Calculated properties

compound & symmetry & case & method & D(E) averaged from about 0.2 eV below to about 0.2 eV above E$_F$ [states/eV per atom] \\
\hline
TiVSi$_4$ (1 1 0) surface & #22 & film thickness 6.1 Å & LDA & 0.848 \\